Calculations on H3 K1 Mn1 [P63/mmc] with r2SCAN+rVV10 yield a largest atom-resolved magnetic moment of 3.59 μB, a volume magnetization μ_0M of 0.00 T and an energy advantage of parallel spin alignment over the best alternative arrangement of -134 meV per magnetic atom.
Calculations on Co2 O6 Sr1 Y1 [Cm] with r²SCAN yield a largest atom-resolved magnetic moment of 2.68 μB, a volume magnetization μ_0M of 0.54 T and an energy advantage of parallel spin alignment over the best alternative arrangement of 5 meV per magnetic atom.